First-principles data

V₄AlGeC₂ (P-6m2) by phonons alone in PBEsol, at 300 K → electron mean free path at 300 K 8.8 nm
CaNiN (P4₂/mmc) by phonons alone in PBEsol, at 300 K → electron mean free path at 300 K 31.9 nm
PbNbSe₂ (P-6m2) by phonons alone in PBEsol, at 300 K → electron mean free path at 300 K 8.2 nm
hexagonal TaB₂ by phonons alone in PBEsol, at 300 K → electron mean free path at 300 K 6.6 nm
NaPdSb (Cmcm) by phonons alone in PBEsol, at 300 K → electron mean free path at 300 K 9.9 nm
Pd5SnSi (P4/mmm) by phonons alone in PBEsol, at 300 K → electron mean free path at 300 K 26.9 nm
YAl₂Ge₂ (P-3m1) by phonons alone in PBEsol, at 300 K → electron mean free path at 300 K 11.0 nm
PtIn2 (Fm-3m) by phonons alone in r²SCAN, at 300 K → electron mean free path at 300 K 17.4 nm
CaAg₅P (P4/nmm) by phonons alone in PBEsol, at 300 K → electron mean free path at 300 K 42.2 nm
YCuIn (P-62m) by phonons alone in PBEsol, at 300 K → electron mean free path at 300 K 8.0 nm
LaY (P6₃/mmc) by phonons alone in PBEsol, at 300 K → electron mean free path at 300 K 2.3 nm
Ti2NbGaB4 (P3m1) by phonons alone in PBEsol, at 300 K → electron mean free path at 300 K 12.5 nm